Calculated properties

Task: estimate the r²SCAN-L result for the Rh_Ir^{×} defect in Rh3IrCa2 (R-3m) (24 atoms per supercell, pure elements as reference) (remark: doubtful: it includes the strain energy of another functional's geometry).
Answer: energy of formation 0.18 eV